beta-NaFeO2-type lithium indium diselenide was studied in r2SCANh, where its net magnetization equals 0.00 μB per atom.
cubic sodium tetraselenophosphate was studied in r2SCAN+rVV10, where its net magnetization equals 0.00 μB per atom.
cesium hexafluorohafnate [P-3m1] was studied in r2SCAN0, where its net magnetization equals 0.00 μB per atom.
Within r2SCAN, MnZnF6 [R-3] is found to have a net magnetization of 0.38 μB per atom. When MnZnF6 (R-3) is measured, the saturation moment per atom is 0.359 μB (LiSbF6 type, 4.2 K, magnetization vs 1/H).
Within r2SCAN+rVV10, Be2CdMgSe4 [I-42m] is found to have a net magnetization of 0.00 μB per atom.
SnIn4Ca3 [I4/mcm] was studied in r2SCAN+rVV10, where its net magnetization equals 0.00 μB per atom.
Al2CuAgS4 [I-42m] was studied in r2SCAN, where its net magnetization equals 0.00 μB per atom.
Ba2La2Se5 [Cmce] was studied in r2SCAN, where its net magnetization equals 0.00 μB per atom.
In3AlN4 [Cm] was studied in r2SCAN, where its net magnetization equals 0.00 μB per atom.
strontium aluminate [P2_1] was studied in HSEsol, where its net magnetization equals 0.00 μB per atom.
Within r2SCAN, Sr3Mg3Hg8 [Immm] is found to have a net magnetization of 0.00 μB per atom.
Within r2SCAN+rVV10, HfH2S [R3m] is found to have a net magnetization of 0.00 μB per atom.
Within PBEsol, ZrSc4N4 [I4/m] is found to have a net magnetization of 0.00 μB per atom.
Ta3PrO9 [P2_1/m] was studied in r2SCAN (remark: 4f moments left out), where its net magnetization equals 0.00 μB per atom.
CaSc2S4 [Pnma] was studied in r2SCAN+rVV10, where its net magnetization equals 0.00 μB per atom.
Within r2SCAN+U, Ti3Fe7O15 [Cc] is found to have a net magnetization of 0.00 μB per atom.